DFT results

Calculations on gaseous SiMe3F⁺ (doublet, cation of: fluorotrimethylsilane) with ωB97X-D3(BJ) yield a widest C–Si–F angle of 114 degrees.